Calculated properties

PBEsol gives Si: silicon with 1 Au, 2 C and 2 H added, and 2 Si removed, structure 7e9f29 an energy from the start of -1.97 eV.